Computed values

a rearranged form of bare monoclinic HfO2(001), after replacing 0.9 O per nm² by 2 Br each, 1.05 nm² cell
functional: r2SCAN+rVV10
remark: from a provisional projection
arithmetic mean of the Br-Hf ICOHP over added Br atoms bonded to 2 Hf: -3.15 eV
mean Br-Hf bond order (ICOBI) for added Br bonded to 2 Hf: 0.50